Calculated properties

PBEsol run on MgCdZnTe3 (P63mc), (10-10) surface, 3.9 Å film finished: ionization energy = 5.40 eV